Simulation summary

* tetragonal GdNaOSe [I-4m2, tetragonal]: hybrid DFT (HSE06) calculated bandgap 2.60 eV